crystal, symmetry, case, expt., functional, remark, result
Nd2Ga2Se, "R-3m, rhombohedral", -, -, r2SCAN, -, G 54 GPa; Young's modulus (Y) 130 GPa
eta-Ti3Zn3O, -, -, -, r2SCAN, -, V/N 13.2 Å³ per atom
Ga24TiSi5O48, "P2/m, monoclinic", -, -, r2SCANh, -, bandgap calculated with spin–orbit coupling (SOC) 3.91 eV; volumetric mass density 5.35 g/cm^3; energy relative to competing phases 58 meV/atom
BiAlSe3, "Ama2, orthorhombic", -, -, HSE06+D3, -, magnetic moment 0.00 μ_B/atom
(100) uranium dodecaboride surface, "Fm-3m, cubic", -, -, r2SCAN+rVV10, -, surface energy γ 3.34 J m-2
HfZr2O6, "Pnnm, orthorhombic", -, -, HSE06, -, computed band gap 5.35 eV
Ti2Ga3Al, "I-4m2, tetragonal", -, -, r2SCAN, -, volumetric mass density 5.96 g/cm^3; energy relative to competing phases 2 meV/atom; cohesive energy per atom 4.05 eV/atom; density of states at the Fermi energy 0.29 per eV per atom
(111) antiperovskite Mn3RhN surface, "Pm-3m, cubic", -, -, r2SCAN, -, surface energy γ 1.91 J m-2
MgCdS2, "P-4m2, tetragonal", -, -, r2SCAN, -, magnetic moment 0.00 μ_B/atom
Be36(CPN)(CN2)35, Fmm2, -, -, DD-RSH-CAM, -, computed band gap 5.32 eV
(11-21) ZrCoGa surface, "P-62m, hexagonal", -, -, r2SCAN, -, ΔE_ads of undissociated H2 at the r²SCAN level -0.30 eV
CsZr2(PO4)3, R-3c, -, -, r2SCAN, -, computed band gap 5.19 eV
La3CoGe3, "C2/m, monoclinic", -, -, r2SCAN, -, computed band gap 0.00 eV
Zn3O(SO4)2, Cmcm, -, Zn3O(SO4)2 (phase not stated): formation enthalpy -2320.4 kJ/mol (298 K), HSE06, -, ΔE_f -1.52 eV/atom
CaIr2GaGe, "I4mm, tetragonal", -, -, r2SCAN, -, volumetric mass density 10.45 g/cm^3; energy relative to competing phases 19 meV/atom; cohesive energy per atom 5.32 eV/atom; density of states at the Fermi energy 0.45 per eV per atom
Mg2Mo3O8, P63mc, -, -, "r2SCAN+U (on a learned potential's structures, which DFT didn't relax again where its forces were small, with any size correction from that potential's own relaxations)", here with no correction for the supercell's size, O vacancy migration barrier along the lowest-energy path 1.42 eV
(01-12) PdRhO2 surface, "R-3m, rhombohedral", -, -, the study of adsorption in HSE06 (starting from r2SCAN's structures), -, E_ads of CO (HSE06) -1.617 eV
Ca15Bi32SnO64, C2/m, -, -, r2SCAN+rVV10, -, V/N 17.0 Å³ per atom
sodium yttrium bromide, "P21/c, monoclinic", -, -, G0W0@r2SCAN (with r2SCAN's spin-orbit coupling added), -, "computed direct bandgap E_g,dir (G0W0 with SOC) 7.05 eV; lowest direct bandgap relative to the fundamental bandgap (one-shot GW with spin-orbit interaction) 0.00 eV"
BiSc3S6, "C2/c, monoclinic", -, -, r2SCAN+rVV10, -, V/N 23.0 Å³ per atom
Tb3Pt4Ga4, Immm, -, -, r2SCAN, -, volumetric mass density 12.26 g/cm^3; energy relative to competing phases 3 meV/atom; density of states at the Fermi energy 0.51 per eV per atom
HgCdTe2, R3m, interstitial C, -, r2SCAN+rVV10, with the framework broken, binding energy E_b of one inserted C atom -4.97 eV
Sc4TlAl, "P-6m2, hexagonal", -, -, r2SCAN, -, V/N 22.2 Å³ per atom
ThMgPb, I4/mmm, (001) surface, -, r2SCAN, -, surface energy γ 1.02 J m-2
W2Si, Fddd, -, -, r2SCAN, -, G 162 GPa; Young's modulus (Y) 413 GPa
(11-26) PrMg2Ni8Pd surface, "R-3m, rhombohedral", -, -, r2SCAN, -, electron work function 3.92 eV
RbSbS3, "P21, monoclinic", -, -, "the study of doping limits (r2SCAN+rVV10, against HSE06's band edges)", -, "n-type doping limit below the CBM 0.68 eV; p-type pinning energy relative to the VBM 0.56 eV; lower of the two doping limits, each measured into the gap from its band edge 0.56 eV"
ScMn2B2, "I4/mmm, tetragonal", -, -, r2SCAN, -, bulk elastic modulus 144 GPa
Fe5B2, "Cmmm, orthorhombic", -, -, r2SCAN, -, computed band gap 0.00 eV
CaCo3O(PO4)3, "P21/m, monoclinic", -, -, r2SCAN+U, -, maximum local magnetic moment 3.02 Bohr magnetons; spontaneous magnetization 0.00 T
Ba2LuAgO4, "P4/mmm, tetragonal", -, -, r2SCAN, -, volumetric mass density 6.61 g/cm^3; energy relative to competing phases 33 meV/atom; cohesive energy per atom 5.45 eV/atom
BaCa7Ta12O38, "R3, rhombohedral", -, -, r2SCAN, -, V/N 14.0 Å³ per atom